Calculated properties

Formula  Space group  Case  Theory  Result
Au4TiTe4  P-43m, no. 215  -  HSE  calculated direct band gap 1.18 eV
BaNiGa2  Cmcm  (111) surface, no spin  r²SCAN  E_surf 0.84 J/m²
InAlS3  R3m  -  HSE  formation energy from the elements -0.91 eV/atom
PbGeS2  Pmc21  -  rev-vdW-DF2  crystallographic density Dx 5.96 g/cm^3
Ti5(CN2)N5  Pmmm  temperature: 1600  PET-OMat, by heating in classical dynamics  Ts (first symmetry-changing transition of the MD-averaged structure, universal ML potential) 250 K
Pt4AuInP  P4/mmm, no. 123  (112)-oriented surface  r²SCAN  E_surf 1.09 J/m²
TlBi2CuSe4  R3m, no. 160  -  r²SCAN  magnetic moment 0.00 μ_B/atom
La2GeI2  R-3m, no. 166  -  rev-vdW-DF2  crystallographic density Dx 5.41 g/cm^3; formation energy with respect to competing phases -10 meV/atom